First-principles data

Within LAK on r2SCAN geometries, an In atom (bonded to 6 O; 3.23 Å from the defect) at interstitial H (charge -1; as H on metal; nearest metals Ga at 1.8 Å, In at 1.9 Å, Ga at 2.5 Å, Ga at 2.9 Å and Ga at 3.1 Å) in amorphous ternary oxide containing indium and gallium in a mole ratio of 2 to 1 (remark: such values missed their lab check, which had only other elements; a learned potential made the glass; usually not the lowest form at this charge) is found to have a C_Q(¹¹⁵In) of -179 MHz.

An In atom (bonded to 6 O; 3.51 Å from the defect) at an O vacancy holding one H (charge +1; as H on metal; the missing O was bonded to 1 In, 1 Ga and 2 Zn; nearest metals Ga at 1.9 Å, Zn at 2.3 Å, In at 2.5 Å, Zn at 2.6 Å and Ga at 3.2 Å) in amorphous indium gallium zinc oxide with an atomic ratio of In:Ga:Zn = 3:2:1 was studied in r²SCAN (remark: such values missed their lab check, which had only other elements; a learned potential made the glass; includes a lasting rearrangement of the glass), where its C_Q(¹¹⁵In) equals 106 MHz and its electric field gradient asymmetry parameter equals 0.45.

Within r²SCAN, an In atom (bonded to 5 O; 2.65 Å from the defect) at an O vacancy (charge 0; the missing O was bonded to 4 In; nearest metals In at 2.0 Å, In at 2.1 Å, In at 2.5 Å, In at 2.7 Å and Ga at 3.4 Å) in amorphous indium gallium zinc oxide with an atomic ratio of In:Ga:Zn = 4:1:1 (remark: such values missed their lab check, which had only other elements; a learned potential made the glass) is found to have a C_Q(¹¹⁵In) of -202 MHz and an electric field gradient asymmetry parameter of 0.75.

An In atom (bonded to 5 O and 1 H; to 5 O without the defect; 1.90 Å from the defect) at interstitial H (charge -1; as H on metal; nearest metals In at 1.8 Å, In at 1.9 Å, Zn at 2.7 Å, Zn at 3.4 Å and In at 3.4 Å) in amorphous indium gallium zinc oxide with an atomic ratio of In:Ga:Zn = 5:1:3 was studied in r²SCAN (remark: such values missed their lab check, which had only other elements; a learned potential made the glass; usually not the lowest form at this charge; includes a lasting rearrangement of the glass), where its C_Q(¹¹⁵In) equals -195 MHz and its electric field gradient asymmetry parameter equals 0.38.

Within HSE06 on r2SCAN geometries, an In atom (bonded to 6 O; 3.47 Å from the defect) at interstitial H (charge -1; as H on metal; nearest metals In at 1.8 Å, In at 2.0 Å, Zn at 2.9 Å, Zn at 3.1 Å and In at 3.4 Å) in amorphous ternary oxide containing indium and zinc in a mole ratio of 2 to 1 (remark: such values missed their lab check, which had only other elements; a learned potential made the glass; usually not the lowest form at this charge; the sign means little, as η is near 1) is found to have a C_Q(¹¹⁵In) of -227 MHz.

An In atom (bonded to 5 O at 2.07 to 2.28 Å) in amorphous ternary oxide containing indium and zinc in a mole ratio of 1 to 1 (quenched sample no. 7, free of defects) was studied in r2SCAN with semicore states (remark: such values missed their lab check, which had only other elements; a learned potential made the glass; the sign means little, as η is near 1), where its C_Q(¹¹⁵In) equals -180 MHz.

Within r²SCAN, an In atom (bonded to 4 O and 1 H; to 5 O without the defect; 1.88 Å from the defect) at interstitial H (charge -1; as H on metal; nearest metals Ga at 1.7 Å, In at 1.9 Å, Ga at 2.8 Å, Ga at 3.0 Å and Ga at 3.0 Å) in amorphous indium gallium zinc oxide with an atomic ratio of In:Ga:Zn = 2:3:1 (remark: such values missed their lab check, which had only other elements; a learned potential made the glass; usually not the lowest form at this charge) is found to have a C_Q(¹¹⁵In) of 239 MHz and an electric field gradient asymmetry parameter of 0.25.

An In atom (neighbours O at 2.06, 2.10, 2.16, 2.16 and 2.31 Å; nearest metal In at 3.13 Å; 2.87 Å from the defect) at interstitial H (charge +1; as a hydroxyl; nearest metals In at 2.6 Å, In at 2.7 Å, In at 2.8 Å, In at 2.9 Å and In at 2.9 Å) in In2O3 with an amorphous structure was studied in LAK on r2SCAN geometries (remark: such values missed their lab check, which had only other elements; a learned potential made the glass), where its C_Q(¹¹⁵In) equals -309 MHz and its electric field gradient asymmetry parameter equals 0.50.

Within r²SCAN, an In atom (bonded to 5 O; 3.79 Å from the defect) at an O vacancy (charge 0; the missing O was bonded to 3 In; nearest metals In at 1.7 Å, In at 1.8 Å, In at 2.1 Å, In at 3.5 Å and In at 3.8 Å) in amorphous In-Zn oxide (In:Zn = 5:1) (remark: such values missed their lab check, which had only other elements; a learned potential made the glass; it may ionize in a larger cell) is found to have a C_Q(¹¹⁵In) of 238 MHz and an electric field gradient asymmetry parameter of 0.25.

An In atom (bonded to 5 O; 3.89 Å from the defect) at an O vacancy (charge +2; the missing O was bonded to 2 In and 1 Ga; nearest metals Ga at 1.8 Å, In at 2.0 Å, In at 2.5 Å, In at 3.4 Å and Zn at 3.5 Å) in amorphous indium gallium zinc oxide with an atomic ratio of In:Ga:Zn = 3:1:1 was studied in r²SCAN (remark: such values missed their lab check, which had only other elements; a learned potential made the glass; includes a lasting rearrangement of the glass), where its C_Q(¹¹⁵In) equals 198 MHz and its electric field gradient asymmetry parameter equals 0.87.

Within r²SCAN, an In atom (bonded to 6 O; 2.92 Å from the defect) at interstitial H (charge +1; as a hydroxyl; nearest metals In at 2.7 Å, In at 2.7 Å, In at 2.8 Å, In at 2.9 Å and In at 3.0 Å) in amorphous In-Ga oxide (In:Ga = 3:1) (remark: such values missed their lab check, which had only other elements; a learned potential made the glass; includes a lasting rearrangement of the glass) is found to have a C_Q(¹¹⁵In) of 245 MHz and an electric field gradient asymmetry parameter of 0.86.

Within HSE06 on r2SCAN geometries, an In atom (bonded to 5 O; 3.67 Å from the defect) at an O vacancy with one H 4.1 Å away (charge +1; as H on metal; the missing O was bonded to 2 Ga and 1 Zn; the metals nearest to the vacant site are Zn at 2.0 Å, Ga at 2.5 Å, Ga at 3.3 Å, In at 3.6 Å and In at 3.7 Å) in low-density amorphous InGaZnO4 (4.75 g/cm³) (remark: such values missed their lab check, which had only other elements; a learned potential made the glass; includes a lasting rearrangement of the glass) is found to have a C_Q(¹¹⁵In) of 327 MHz.

Within LAK on r2SCAN geometries, an In atom (bonded to 5 O; 2.57 Å from the defect) at an O vacancy (charge +2; the missing O was bonded to 2 In and 1 Zn; nearest metals Zn at 1.7 Å, In at 2.5 Å, In at 2.6 Å, In at 3.4 Å and In at 3.5 Å) in amorphous indium gallium zinc oxide with an atomic ratio of In:Ga:Zn = 10:1:1 (remark: such values missed their lab check, which had only other elements; a learned potential made the glass) is found to have a C_Q(¹¹⁵In) of 210 MHz.

An In atom (bonded to 5 O; to 6 O without the defect; 2.58 Å from the defect) at an O vacancy with one H 2.1 Å away (charge -1; as H on metal; the missing O was bonded to 2 In and 2 Zn; the metals nearest to the vacant site are Zn at 1.7 Å, In at 2.0 Å, Zn at 2.3 Å, In at 2.6 Å and Zn at 2.6 Å) in amorphous In-Zn oxide (In:Zn = 1:3) was studied in HSE06 on r2SCAN geometries (remark: such values missed their lab check, which had only other elements; a learned potential made the glass; it may ionize in a larger cell; metals trap two of the electrons, and in HSE06 such forms are almost never as stable as charge +1), where its C_Q(¹¹⁵In) equals 327 MHz.

Within r²SCAN, an In atom (bonded to 4 O; 3.59 Å from the defect) at an O vacancy holding one H (charge +1; as H on metal; the missing O was bonded to 3 In; nearest metals In at 2.1 Å, In at 2.2 Å, In at 2.6 Å, Ga at 2.7 Å and Ga at 3.2 Å) in amorphous In-Ga-Zn oxide (In:Ga:Zn = 2:1:3) (remark: such values missed their lab check, which had only other elements; a learned potential made the glass) is found to have a C_Q(¹¹⁵In) of -131 MHz and an electric field gradient asymmetry parameter of 0.50.

An In atom (bonded to 6 O; 3.56 Å from the defect) at an O vacancy (charge +2; the missing O was bonded to 4 Zn; nearest metals Zn at 2.0 Å, Zn at 2.1 Å, Zn at 2.3 Å, Zn at 2.5 Å and Zn at 3.5 Å) in amorphous ternary oxide containing indium and zinc in a mole ratio of 1 to 2 was studied in HSE06 on r2SCAN geometries (remark: such values missed their lab check, which had only other elements; a learned potential made the glass; includes a lasting rearrangement of the glass), where its C_Q(¹¹⁵In) equals -234 MHz.

An In atom (bonded to 5 O; 3.80 Å from the defect) at interstitial H (charge -1; as H on metal; nearest metals In at 1.8 Å, Ga at 2.5 Å, Ga at 2.7 Å, Ga at 2.9 Å and Ga at 3.0 Å) in amorphous In-Ga oxide (In:Ga = 1:5) was studied in HSE06 on r2SCAN geometries (remark: such values missed their lab check, which had only other elements; a learned potential made the glass; usually not the lowest form at this charge), where its C_Q(¹¹⁵In) equals 314 MHz.

Within LAK on r2SCAN geometries, an In atom (bonded to 6 O; 2.61 Å from the defect) at interstitial H (charge -1; as a hydroxyl; nearest metals Ga at 2.5 Å, In at 2.6 Å, Ga at 2.8 Å, In at 2.9 Å and Ga at 2.9 Å) in amorphous ternary oxide containing indium and gallium in a mole ratio of 1 to 2 (remark: such values missed their lab check, which had only other elements; a learned potential made the glass; metals trap two of the electrons, and in HSE06 such forms are almost never as stable as charge +1; includes a lasting rearrangement of the glass; the sign means little, as η is near 1) is found to have a C_Q(¹¹⁵In) of -130 MHz.

An In atom (bonded to 5 O; to 6 O without the defect; 2.16 Å from the defect) at an O vacancy (charge 0; the missing O was bonded to 1 In, 2 Ga and 1 Zn; nearest metals Ga at 1.6 Å, Ga at 1.6 Å, In at 2.2 Å, Zn at 2.4 Å and In at 3.7 Å) in amorphous indium gallium zinc oxide with an atomic ratio of In:Ga:Zn = 2:1:1 was studied in r²SCAN (remark: such values missed their lab check, which had only other elements; a learned potential made the glass; the sign means little, as η is near 1), where its C_Q(¹¹⁵In) equals -205 MHz and its electric field gradient asymmetry parameter equals 0.93.

Within HSE06 on r2SCAN geometries, an In atom (bonded to 6 O; 2.21 Å from the defect) at an O vacancy (charge +2; the missing O was bonded to 1 In, 2 Ga and 1 Zn; nearest metals In at 2.2 Å, Ga at 2.3 Å, Ga at 2.3 Å, Zn at 2.4 Å and Ga at 3.2 Å) in amorphous In-Ga-Zn oxide (In:Ga:Zn = 1:2:1) (remark: such values missed their lab check, which had only other elements; a learned potential made the glass; includes a lasting rearrangement of the glass) is found to have a C_Q(¹¹⁵In) of 172 MHz.

Within r²SCAN, an In atom (bonded to 5 O; 2.20 Å from the defect) at an O vacancy (charge +2; the missing O was bonded to 2 In and 2 Zn; nearest metals In at 2.2 Å, Zn at 2.2 Å, In at 2.4 Å, Zn at 2.5 Å and Zn at 3.2 Å) in amorphous ternary oxide containing indium and zinc in a mole ratio of 1 to 5 (remark: such values missed their lab check, which had only other elements; a learned potential made the glass; the structure isn't a minimum in HSE06; the sign means little, as η is near 1) is found to have a C_Q(¹¹⁵In) of -218 MHz and an electric field gradient asymmetry parameter of 0.91.

An In atom (bonded to 5 O at 2.04 to 2.25 Å) in amorphous ternary oxide containing indium and gallium in a mole ratio of 1 to 1 (quenched sample no. 8, free of defects) was studied in LAK on r2SCAN geometries (remark: such values missed their lab check, which had only other elements; a learned potential made the glass), where its C_Q(¹¹⁵In) equals 372 MHz.

An In atom (bonded to 6 O at 2.09 to 2.40 Å) in amorphous indium gallium zinc oxide with an atomic ratio of In:Ga:Zn = 5:1:6 (quenched sample no. 6, free of defects) was studied in LAK on r2SCAN geometries (remark: such values missed their lab check, which had only other elements; a learned potential made the glass), where its C_Q(¹¹⁵In) equals -156 MHz.